Calculated properties

Task: estimate the HSE06 result for monoclinic Li₆NClF₂ [No. 12].
Answer: calculated band-gap energy 3.0 eV

Q: What does r2SCAN+rVV10 give for rhombohedral Tl₃UNp₃S₈ [No. 166]?
A: The magnetic moment on the uranium atom is 2.08 μB and the magnetic moment on the neptunium atom is 3.57 μB.

Task: estimate the r²SCAN result for tetragonal Cr₄Rh₅Ir₄ [No. 87].
Answer: mean atoms-in-molecules (AIM) basin volume for Cr 9.6 Å^3, mean atoms-in-molecules (AIM) basin volume for Rh 14.8 Å^3 and mean atoms-in-molecules (AIM) basin volume for Ir 16.3 Å^3

Task: estimate the r²SCAN result for Mg5Pd4In [P4/mmm].
Answer: G 29.2 GPa, Young's modulus 78.1 GPa, Poisson's ratio ν 0.34, theoretical density 6.45 g/cm³, bulk modulus −V(∂P/∂V) 80.9 GPa and A^U 1.4